Calculated properties

formula & system & theory & remark & mean length of the stretching bonds [Å] \\
\hline
α-cristobalite SiO$_2$(101) slab bearing 4.9 single silanols (≡Si-OH) per square nanometer of surface & band of the O-H stretch of OH bonded to Si (one mode per cell) at the reacting site after the step O-H* + Hf(OMe)4 → O-Hf(OMe)3* + MeOH, simulation cell of 1.6 nm² & DFT-PBEsol & the product may have lower forms & 0.973 \\